## a free-standing (001) film of 6 cation layers cut from tetragonal (P42/nmc) Hf0.5Zr0.5O2, indexed on a 3.6 × 3.6 × 5.2 Å cell, Hf and Zr in alternate planes, with 2 × (O replaced by 2 F) on each face per 26 Å² cell
r2SCAN+rVV10 results
remark: not checked against measurements; it may have no barrier to the lower form; only metastable; the k-mesh can miss a band edge
E_vac − E_CBM(bulk) averaged over both faces: 3.91 eV